{"compound": "hexagonal WC", "space_group": "P6̄m2, hexagonal", "system": "WC-type, [0001] tension under a constant hydrostatic tensile stress of 2 GPa, other stress components relaxed, stress and strain relative to the hydrostatic state", "method": "r2SCAN", "remark": "past the first instability in r2SCAN", "distance between the W-C neighbours that the load stretches most (at 27.5% tensile strain) [Å]": 2.429, "distance between the W-C neighbours that the load stretches most (at 30% tensile strain) [Å]": 2.451, "distance between the W-C neighbours that the load stretches most (at 32.5% tensile strain) [Å]": 2.474, "distance between the W-C neighbours that the load stretches most (at 35% tensile strain) [Å]": 2.497}